First-principles data

Mn3S2Se in I-4m2, spins alternating (100) planes by LAK (remark: doubtful: it includes the strain energy of another functional's geometry) → energy relative to the FM-initialized state -97.16 meV per Mn atom
Na₂MnCl₄ in Pbam, NM calculation by RPBE → energy relative to the FM-initialized state 3199 meV per Mn atom
Mn₃PtTe₄ in C2/m, NM calculation by WC (remark: doubtful: it includes the strain energy of another functional's geometry) → energy relative to the FM-initialized state 368.2 meV per Mn atom
Mn₂GaAl in Pmmm, spins antiparallel between neighbouring (100) planes by r2SCAN (remark: doubtful: it includes the strain energy of another functional's geometry) → energy relative to the FM-initialized state 177.8 meV per Mn atom
InScMn₂O₆ in P3̄m1, NM calculation by r2SCAN (remark: doubtful: it includes the strain energy of another functional's geometry) → energy relative to the FM-initialized state 2207 meV per Mn atom
Sr₂Mn₂O₅ in P4/mmm, spins antiparallel between neighbouring (100) planes by LAK (remark: doubtful: it includes the strain energy of another functional's geometry) → energy relative to the FM-initialized state 52.79 meV per Mn atom
kagome LuMn6Sn6 in P6/mmm, no spin by PBE → energy relative to the FM-initialized state 490.4 meV per Mn atom
BaMnO3 in P63mc, no spin by PBEsol → energy relative to the FM-initialized state 474.4 meV per Mn atom
rubidium manganese tribromide in P6₃/mmc, NM calculation by PBE → energy relative to the FM-initialized state 1978 meV per Mn atom
L12 MnZn₃ in Pm3̄m, spins antiparallel between neighbouring (001) planes by RPBE (remark: doubtful: it includes the strain energy of another functional's geometry) → energy relative to the FM-initialized state -51.43 meV per Mn atom
Mn₃InC in Pm3̄m, spins antiparallel between neighbouring (111) planes by r2SCAN (remark: doubtful: it includes the strain energy of another functional's geometry) → energy relative to the FM-initialized state 44.01 meV per Mn atom
ThMn₂ in P6₃/mmc, spins antiparallel between neighbouring (112̄0) planes by AM05 (remark: doubtful: it includes the strain energy of another functional's geometry) → energy relative to the FM-initialized state 29.22 meV per Mn atom
BaYMn2O5 in P4/mmm, spins alternating (001) planes by LDA (remark: doubtful: it includes the strain energy of another functional's geometry) → energy relative to the FM-initialized state -147.1 meV per Mn atom
hollandite-type manganese(IV) oxide, NM calculation by r2SCAN → energy relative to the FM-initialized state 1702 meV per Mn atom
Mn₆GaSn in P6̄m2, spins antiparallel between neighbouring (0001) planes by MS2 (remark: doubtful: it includes the strain energy of another functional's geometry) → energy relative to the FM-initialized state -28.54 meV per Mn atom
Na₅MnO₄ in Pmn2₁, spins antiparallel between neighbouring (001) planes by PW91 (remark: doubtful: it includes the strain energy of another functional's geometry) → energy relative to the FM-initialized state -3.26 meV per Mn atom
MgMn₄O₈ in R3̄m, spins antiparallel between neighbouring (112̄0) planes by PBE (remark: doubtful: it includes the strain energy of another functional's geometry) → energy relative to the FM-initialized state -44.69 meV per Mn atom
rhodochrosite (MnCO3) in R-3c, spins alternating (10-10) planes by PBE+U (remark: doubtful: it includes the strain energy of another functional's geometry) → energy relative to the FM-initialized state -4.53 meV per Mn atom
LaMnSi in P4/nmm, NM calculation by r2SCAN (remark: doubtful: it includes the strain energy of another functional's geometry) → energy relative to the FM-initialized state 501.2 meV per Mn atom
cubic perovskite potassium manganese trifluoride, NM calculation by r2SCAN → energy relative to the FM-initialized state 3356 meV per Mn atom
Mn₃Sn in P6₃/mmc, NM calculation by PBE (remark: doubtful: it includes the strain energy of another functional's geometry) → energy relative to the FM-initialized state 269.2 meV per Mn atom
YMn2GeC in Cmcm, no spin by r2SCAN (remark: doubtful: it includes the strain energy of another functional's geometry) → energy relative to the FM-initialized state 387.4 meV per Mn atom
MnP₂O₇ in P6₃/m, spins antiparallel between neighbouring (0001) planes by LDA (remark: doubtful: it includes the strain energy of another functional's geometry) → energy relative to the FM-initialized state 0.38 meV per Mn atom
antiperovskite Mn3ZnC in Pm-3m, no spin by LAK (remark: doubtful: it includes the strain energy of another functional's geometry) → energy relative to the FM-initialized state 1164 meV per Mn atom